Simulation summary

## clean (100) surface of TiN, surface Ti atom (bonded to 5 N, and to I of the adsorbate; 0.1 Å below the adsorbate-free surface's top heavy atom; one of 3 alike) beside reacted SiI4 (split into I3Si (on Ti) and I (on Ti)), areal coverage of 0.86 per square nanometer
r2SCAN ΔSCF on r2SCAN+rVV10 geometries results
remark: its lab check passed, but had no case like this; other products may be lower
Ti 2p3/2 binding energy shift relative to the substrate peak: 0.20 eV
initial-state contribution to the Ti 2p3/2 core-level shift relative to the substrate peak: 0.30 eV
core-hole screening contribution to the Ti 2p3/2 BE shift relative to the substrate signal: -0.10 eV

## clean (101) face of TiO2 in the anatase structure, surface Ti atom (bonded to 5 O, and to N of the adsorbate; 0.7 Å below the adsorbate-free surface's top heavy atom) beside intact adsorbed benzotriazole, areal coverage of 0.86 per square nanometer
HSE06 ΔSCF on r2SCAN+rVV10 geometries results
remark: its lab check passed, but had no case like this; less sure, as electrons probably drifted into a level that the hole pulls down; less sure for a transition metal in a compound
Ti 2p3/2 binding energy shift relative to the substrate peak: -0.02 eV

## hydroxylated α-Al2O3(0001), with 15.3 bridging OH per nm², Ti atom (bonded to 4 O, and to O of the surface) of intact adsorbed Ti(OEt)4, coverage 0.73 per nm²
r2SCAN ΔSCF on r2SCAN+rVV10 geometries results
remark: not checked against measurements; less sure, as electrons probably drifted into a level that the hole pulls down; less sure for a transition metal in a compound
core-level Ti 2p3/2 binding-energy shift (relative to Ti bonded to 4 O in gaseous Ti(OEt)4): -0.31 eV
final-state (screening) part of the Ti 2p3/2 shift (relative to Ti bonded to 4 O in gaseous Ti(OEt)4): -1.04 eV